Computed values

1. (101) surface of α-cristobalite SiO2 with 4.9 Q³ silanols/nm², band of the Si-O stretch of OH bonded to Si (mixed with the motion of the slab's own bonds; the higher in wavenumber of 2 such; 2 modes per cell) at the reacting site after the step O-H* + Mo(NtBu)2(NMe2)2 → O-Mo(NtBu)2(NMe2)* + HNMe2, cell area 1.6 nm²: GGA-PBEsol (remark: the product may have lower forms) average length of the stretching bonds 1.628 Å